the gas-phase dissociation SiMe3(NH2) → SiMe2(NH2) + CH3 by CCSD(T)//ωB97X-D3(BJ) (remark: not checked against measurements) → BDE at 0 K 3.90 eV
splitting of a free CO2 molecule into neutral CO and O fragments by PBE0-D3(BJ)//ωB97X-D3(BJ) (remark: not checked against measurements) → BDE at 0 K 5.71 eV